Calculated properties

RbK2NaBr4 (P2/m), +3% biaxial strain in the (001) plane, other dimensions held / DFT-PBEsol / frequency of the lowest Γ-point optical mode (negative values denote imaginary frequencies) 34.97 cm^-1 / relative permittivity εr (electronic contribution, averaged over directions) 2.610 / n_avg (long-wavelength limit, mean over directions) 1.615
BaSrCuAs2 (Cmc21), applied [001]–[010] shear of +1.5% / DFT-PBEsol / frequency of the lowest Γ-point optical mode (negative values denote imaginary frequencies) 52.58 cm^-1
IrPdGe4 (P4/mmm) / DFT-PBEsol / frequency of the lowest Γ-point optical mode (negative values denote imaginary frequencies) 91.03 cm^-1
TiMo3N4 (P-3m1) / MACE-MPA-0 (machine-learned potential) / frequency of the lowest Γ-point optical mode (negative values denote imaginary frequencies) 107.1 cm^-1